Computed values

compound & expt. & theory & calculated electronic band gap [eV] \\
\hline
anatase TiO2 & band gap 3.2 eV (anatase, bulk) & r2SCAN meta-GGA & 2.53 \\